- SnCdO2, sheet: DFT-PBEsol (remark: without LO-TO splitting) top zone-centre optical mode 522 cm-1
- CaH₂O₂, 2D sheet, in-plane strain: +3%, biaxial: PW91 (remark: without LO-TO splitting) top zone-centre optical mode 3864 cm-1